When P_O in hexagonal KScO2 (P6_3/mmc) (substituted fraction x = 1/16) is calculated with DFT (r2SCAN), the lattice constant a is 3.243 Å, the lattice constant c is 12.73 Å, the mean distance from the doped site to its 3 nearest neighbours is 2.600 Å and the change in volume per atom is 6.412 %.

When As_Sb (8-fold site) in orthorhombic RaSrCdSb2 (Cmc2_1) (substituted fraction x = 1/12) is calculated with DFT (r2SCAN), the lattice constant a is 4.866 Å, the lattice constant b is 19.15 Å, the lattice constant c is 7.816 Å, the mean distance from the doped site to its 8 nearest neighbours is 3.269 Å and the change in volume per atom is -1.319 %.

When H substituting for N in V3PtN (Pm-3m) (1 in 7) is calculated with DFT (r2SCAN), the lattice constant a is 3.898 Å, the mean distance from the doped site to its 6 nearest neighbours is 1.895 Å and the change in volume per atom is -0.904 %.

We ran DFT (r2SCAN) on orthorhombic Au2Zn3 (Fdd2) and found that its lattice constant a is 9.297 Å, its lattice constant b is 13.21 Å, its lattice constant c is 5.007 Å, its density is 12.75 g/cm³, its mean distance to the nearest neighbour is 2.648 Å and its shortest distance between two atoms is 2.635 Å.

We ran DFT (r2SCAN) on Al substituting for B in Ag2B2MnO6 (R-3) (1 in 8) and found that its lattice constant a is 4.819 Å, its lattice constant c is 17.40 Å, its mean distance from the doped site to its 3 nearest neighbours is 1.799 Å and its change in volume per atom is 0.957 %.

When tetragonal TaMo3 (P4/mmm) is calculated with DFT (r2SCAN), the lattice constant a is 4.500 Å and the lattice constant c is 3.187 Å.

We ran DFT (r2SCAN) on monoclinic ordered Si0.5Sn0.5 (Cm) and found that its lattice constant a is 14.17 Å, its lattice constant b is 4.228 Å, its lattice constant c is 7.351 Å and its β of the conventional cell is 99.83 °.

When MoVTe4 (P-3m1) is calculated with r2SCAN+rVV10, the lattice constant a is 3.572 Å and the lattice constant c is 28.17 Å.

When hexagonal HfZrNb2N4 (P-6m2) is calculated with DFT (r2SCAN), the lattice constant a is 3.050 Å and the lattice constant c is 11.12 Å.

We ran DFT (r2SCAN) on Cu3BiSe4 (I-42m) and found that its lattice constant a is 5.732 Å and its lattice constant c is 11.38 Å.

When NbMo6 (C2/m) is calculated with DFT (r2SCAN), the lattice constant a is 7.773 Å, the lattice constant b is 4.483 Å, the lattice constant c is 6.916 Å, the density is 9.933 g/cm³, the mean distance to the nearest neighbour is 2.723 Å and the mean distance from Mo to its 8 nearest neighbours is 2.746 Å.

We ran DFT (PBEsol) on a (11-20)-oriented film of PtPd2Te6 (thickness ≈ 10 Å, indexed as {10-10} in the underlying hexagonal cell) and found that its lattice constant a is 6.509 Å, its lattice constant b is 9.559 Å, its mean distance to the nearest neighbour is 2.639 Å and its height between the outermost atoms is 9.074 Å.

We ran DFT (r2SCAN) on Sn_P (site 4 of 4) in triclinic RuSi4P4 (P1) (substituted fraction x = 1/24) and found that its lattice constant a is 4.975 Å, its lattice constant b is 5.665 Å, its lattice constant c is 6.220 Å, its mean distance from the doped site to its 4 nearest neighbours is 2.498 Å and its change in volume per atom is 1.445 %.

We ran DFT (r2SCAN) on Pd_Pt (site 3 of 4) in tetragonal Fe2Pt9Au (P4/mmm) (substituted fraction x = 1/36) and found that its lattice constant a is 3.908 Å, its lattice constant c is 11.82 Å, its mean distance from the doped site to its 12 nearest neighbours is 2.739 Å and its change in volume per atom is -0.058 %.

When Au_Ti in tetragonal TiPd2 (I4/mmm) (11.1% Au-doped) is calculated with DFT (r2SCAN), the lattice constant a is 3.250 Å, the lattice constant c is 8.668 Å, the mean distance from the doped site to its 14 nearest neighbours is 2.911 Å and the change in volume per atom is 0.265 %.

We ran DFT (r2SCAN) on Sb_P (site 3 of 4) in monoclinic In4Al3P4As3 (Cm) (substituted fraction x = 1/12) and found that its lattice constant a is 7.145 Å, its lattice constant b is 4.125 Å, its lattice constant c is 23.74 Å, its mean distance from the doped site to its 4 nearest neighbours is 2.698 Å and its change in volume per atom is 1.603 %.

When Br_Se (next to 3 Ca and 3 La) in trigonal Ca2LaSe3 (P-3m1) (substituted fraction x = 1/12) is calculated with DFT (r2SCAN), the lattice constant a is 4.208 Å, the lattice constant c is 10.53 Å, the mean distance from the doped site to its 6 nearest neighbours is 3.108 Å and the change in volume per atom is 0.010 %.

When Ag_Cu (site 1 of 3) in tetragonal Zr2NiCu3Si4 (P-4m2) (substituted fraction x = 1/12) is calculated with DFT (r2SCAN), the lattice constant a is 3.756 Å, the lattice constant c is 10.07 Å, the mean distance from the doped site to its 4 nearest neighbours is 2.386 Å and the change in volume per atom is 1.189 %.

We ran DFT (r2SCAN) on Co_Ga in rocksalt GaN (Fm-3m) (12.5% Co-doped) and found that its lattice constant a is 4.188 Å, its mean distance from the doped site to its 6 nearest neighbours is 2.068 Å and its change in volume per atom is -2.064 %.

We ran DFT (r2SCAN) on Cd_Hg in orthorhombic Cu2HgSnS2Te2 (Fmm2) (substituted fraction x = 1/4) and found that its lattice constant a is 8.372 Å, its lattice constant b is 8.389 Å, its lattice constant c is 11.66 Å, its mean distance from the doped site to its 4 nearest neighbours is 2.703 Å and its change in volume per atom is -0.172 %.

We ran DFT (r2SCAN) on tetragonal NiAu4Zn3 (P4/mmm) and found that its lattice constant a is 3.148 Å, its lattice constant c is 12.22 Å, its density is 14.30 g/cm³, its mean distance to the nearest neighbour is 2.685 Å and its shortest distance between two atoms is 2.656 Å.

We ran DFT (PBEsol) on MgCu2V2O8 (C2/m) (remark: not the ground state) and found that its lattice constant a is 10.08 Å, its lattice constant b is 5.669 Å and its lattice constant c is 6.024 Å.

We ran DFT (r2SCAN) on Hf substituting for Sc (6-fold site) in Sc8C3NS3 (R-3m) (1 in 16) and found that its lattice constant a is 6.797 Å, its lattice constant c is 17.55 Å, its mean distance from the doped site to its 6 nearest neighbours is 2.438 Å and its change in volume per atom is -0.128 %.

Experiment gives DyAlO3 (Pnma) a density of 7.702 g/cm³ (perovskite, from unit-cell volume). We ran DFT (PBEsol) on DyAlO3 (Pnma) and found that its lattice constant a is 5.313 Å, its lattice constant b is 7.386 Å, its lattice constant c is 5.171 Å, its density is 7.772 g/cm³, its mean distance to the nearest neighbour is 1.968 Å and its shortest distance between two atoms is 1.900 Å.

We ran DFT (r2SCAN) on Ti_Sc in delafossite ScCuO2 (R-3m) (substituted fraction x = 1/13) and found that its lattice constant a is 3.204 Å, its lattice constant c is 17.05 Å, its mean distance from the doped site to its 6 nearest neighbours is 2.066 Å and its change in volume per atom is -0.647 %.

When monoclinic Pb5SnS6 (P2/m) is calculated with hybrid DFT (HSE06), the lattice constant a is 7.279 Å, the lattice constant b is 4.200 Å, the lattice constant c is 10.29 Å, the density is 7.109 g/cm³, the mean distance to the nearest neighbour is 2.956 Å and the β of the conventional cell is 90.00 °.

We ran hybrid DFT (HSE06) on Cu_Mg (site 4 of 4) in monoclinic ordered MgSe0.5Te0.5 (Cm) (substituted fraction x = 1/16) and found that its lattice constant a is 14.55 Å, its lattice constant b is 4.402 Å, its lattice constant c is 7.493 Å, its mean distance from the doped site to its 4 nearest neighbours is 2.518 Å and its change in volume per atom is -1.293 %.

When orthorhombic In2Al3As3Sb2 (Imm2) is calculated with DFT (r2SCAN), the lattice constant a is 4.270 Å, the lattice constant b is 4.274 Å and the lattice constant c is 30.13 Å.

When tetragonal YRhAu2 (I-4m2) is calculated with DFT (r2SCAN), the lattice constant a is 4.203 Å and the lattice constant c is 8.306 Å.

When P_S (next to 3 Sn) in monoclinic Sn2Mo2S5Se3 (Cm) (substituted fraction x = 1/15) is calculated with r2SCAN+D3(BJ), the lattice constant a is 12.91 Å, the lattice constant b is 3.445 Å, the lattice constant c is 12.32 Å, the mean distance from the doped site to its 3 nearest neighbours is 2.548 Å and the change in volume per atom is -0.053 %.

When Si_Ga in tetragonal MnPdNiGa (I-4m2) (12.5% Si-doped) is calculated with DFT (r2SCAN), the lattice constant a is 3.917 Å, the lattice constant c is 6.912 Å, the mean distance from the doped site to its 12 nearest neighbours is 2.635 Å and the change in volume per atom is -0.509 %.

We ran DFT (r2SCAN) on PtCuTe4 (P2/m) and found that its lattice constant a is 5.314 Å, its lattice constant b is 3.996 Å and its lattice constant c is 7.110 Å.